Simulation summary

DFT-PBEsol run on V2MoO8 (space group Cmm2), +1.5% uniaxial strain along [100] finished: hole mass (harmonic mean over directions) = 1.928 m_e, energy relative to the unstrained cell = 2.007 meV/atom, uniaxial stress, positive in tension = 3.428 GPa
DFT-PBEsol run on Ni4Fe3Ta2 (space group C2/m) finished: density of states within about 0.2 eV of the Fermi level = 1.003 states/eV per atom, spin polarisation near the Fermi level = -39.11 %, largest spin moment on one atom = 2.017 μB